Calculated properties

- low-density amorphous InGaZnO4 (4.75 g/cm³), O atom (bonded to 1 In, 1 Ga and 2 Zn; 2.98 Å from the defect) at an O vacancy holding one H (charge +1; as H on metal; the missing O was bonded to 1 In, 1 Ga and 2 Zn; nearest metals Zn at 1.7 Å, Zn at 1.9 Å, Ga at 2.2 Å, In at 2.5 Å and Zn at 3.1 Å): r²SCAN (remark: such values missed their lab check; a learned potential made the glass) ¹⁷O quadrupole coupling constant (C_Q) 3.04 MHz, EFG asymmetry parameter η 0.44